Calculated properties

We ran vdW-DF2 on CoTeY3(1 1 0) surface [P2_1/m] (t_film = 13.8 Å) and found that its DOS within ~0.2 eV of EF is 0.975 states/eV per atom.
We ran HSE06 on the (010) surface of Y6BSe3S2 [C2/m] (11.7 Å film) and found that its DOS within ~0.2 eV of EF is 0.394 states/eV per atom.
When Hf3N4Nb [R-3m] is calculated with PBEsol, the DOS within ~0.2 eV of EF is 0.338 states/eV per atom, the G_VRH is 167.9 GPa, the aggregate Young's modulus Y (VRH) is 423.0 GPa, the single-crystal elastic constant C11 is 502.6 GPa, the single-crystal elastic constant C12 is 158.1 GPa and the single-crystal elastic constant C13 is 217.6 GPa.
When NbS6Sn2 [C2/m] is calculated with r2SCAN+rVV10, the DOS within ~0.2 eV of EF is 0.218 states/eV per atom.
We ran r2SCAN+SOC on the (10-10) surface of YIrBi [P-62m] (13.1 Å film) and found that its DOS within ~0.2 eV of EF is 0.487 states/eV per atom.
When AuBaSn(11-20) surface [P-6m2] (t_film = 4.9 Å) is calculated with WC (remark: doubtful), the DOS within ~0.2 eV of EF is 0.470 states/eV per atom.
We ran vdW-DF3-opt2 on NiTiZr2 [P4mm] and found that its DOS within ~0.2 eV of EF is 1.073 states/eV per atom and its mean magnitude of the group velocity on the Fermi surface is 2.417 10⁵ m/s.
When Cu2P2Sn(10-11) surface [P-3m1] (t_film = 5.9 Å) is calculated with PBEsol, the DOS within ~0.2 eV of EF is 0.547 states/eV per atom.